Crystal & System & Functional & Remark & Result \\
\hline
bare Ru(0001) & tetrakis(tert-butoxo)hafnium adsorbed on a full inhibitor layer of trimethoxy(propyl)silane (bound by Si(nPr)(OMe)3 → SiC6H15O3* + ½ H2; 1.9 per nm²), less one molecule per cell,, 1.57 nm² cell & transition-state theory on optB88-vdW//r²SCAN+rVV10 & not checked against measurements; with estimated vibrations & Arrhenius parameter E$_{a}$ of molecular desorption at 250 °C 1.42 eV; log10 of the rate coefficient for molecular desorption in s⁻¹ at 150 °C 3.9; log10 of the rate coefficient for molecular desorption in s⁻¹ at 250 °C 7.1; log10 of the rate coefficient for molecular desorption in s⁻¹ at 350 °C 9.3 \\
methyl-terminated amorphous SiO$_{2}$ with residual OH (2.8 Si-CH$_{3}$ and 1.4 OH per nm²), a model of SiOCH & bis(cyclopentadienyl)dihydridomolybdenum adsorbed, 1.45 nm² periodic slab model & transition-state theory on rev-vdW-DF2//r²SCAN+rVV10 & not checked against measurements; one patch of a glass that a learned potential made; the slab may have a lower form & Arrhenius parameter E$_{a}$ of molecular desorption at 250 °C 0.68 eV; log10 of the rate coefficient for molecular desorption in s⁻¹ at 150 °C 9.1; log10 of the rate coefficient for molecular desorption in s⁻¹ at 250 °C 10.7; log10 of the rate coefficient for molecular desorption in s⁻¹ at 350 °C 11.7; log10 of the rate coefficient for molecular desorption in s⁻¹ at 450 °C 12.4 \\
non-crystalline Si$_{3}$N$_{4}$ with 4.3 surface NH$_{2}$ and 4.3 surface NH per square nanometer & (1-ethyl-1,4-cyclohexadiene)(ethylbenzene)ruthenium adsorbed on a full inhibitor layer of acetic acid (bound by AcOH + NH2* → C2H3O2* + NH3; 4.3 per nm²), 1.16 nm² periodic slab model & transition-state theory on optB88-vdW//r²SCAN+rVV10 & not checked against measurements; crowded by its periodic images; one patch of a glass that a learned potential made; the slab has a lower form; with estimated vibrations & Arrhenius parameter E$_{a}$ of molecular desorption at 250 °C 1.14 eV; log10 of the rate coefficient for molecular desorption in s⁻¹ at 150 °C 5.5; log10 of the rate coefficient for molecular desorption in s⁻¹ at 250 °C 8.1; log10 of the rate coefficient for molecular desorption in s⁻¹ at 350 °C 9.9 \\
bare W(110) & WCl5 adsorbed on a full inhibitor layer of bis(dimethylamino)dimethylsilane (bound by SiMe2(NMe2)2 → SiC4H12N* + C2H6N*; 1.3 per nm²), less one molecule per cell,, 1.48 nm² cell & transition-state theory on rev-vdW-DF2//r²SCAN+rVV10 & not checked against measurements; with estimated vibrations & Arrhenius parameter E$_{a}$ of molecular desorption at 400 °C 5.76 eV; log10 of the rate coefficient for molecular desorption in s⁻¹ at 250 °C -38.0; log10 of the rate coefficient for molecular desorption in s⁻¹ at 400 °C -25.6; log10 of the rate coefficient for molecular desorption in s⁻¹ at 550 °C -17.7 \\
amorphous Al2O3 with 7.2 OH per nm² & MoO2Cl2 adsorbed on a full inhibitor layer of ethanol (bound by EtOH + OH* → C2H5O* + H2O; 5.4 per nm²), 1.11 nm² cell & transition-state theory on HSE06-D3(BJ)//r²SCAN+rVV10 & not checked against measurements; one patch of a glass that a learned potential made; the slab has a lower form; with estimated vibrations & Arrhenius parameter E$_{a}$ of molecular desorption at 400 °C 0.93 eV; log10 of the rate coefficient for molecular desorption in s⁻¹ at 250 °C 9.2; log10 of the rate coefficient for molecular desorption in s⁻¹ at 400 °C 11.2; log10 of the rate coefficient for molecular desorption in s⁻¹ at 550 °C 12.5 \\
amorphous HfO$_{2}$ surface with an OH density of 6.7 nm⁻² & tetrakis(tert-butoxo)hafnium adsorbed on a full inhibitor layer of acetylacetone (enol) (bound by Hacac + OH* → C5H7O2* + H2O; 3.3 per nm²), 1.19 nm² periodic slab model & transition-state theory on HSE06-D3(BJ)//r²SCAN+rVV10 & not checked against measurements; crowded by its periodic images; one patch of a glass that a learned potential made; with estimated vibrations & Arrhenius parameter E$_{a}$ of molecular desorption at 250 °C 0.96 eV; log10 of the rate coefficient for molecular desorption in s⁻¹ at 150 °C 9.3; log10 of the rate coefficient for molecular desorption in s⁻¹ at 250 °C 11.6; log10 of the rate coefficient for molecular desorption in s⁻¹ at 350 °C 13.0 \\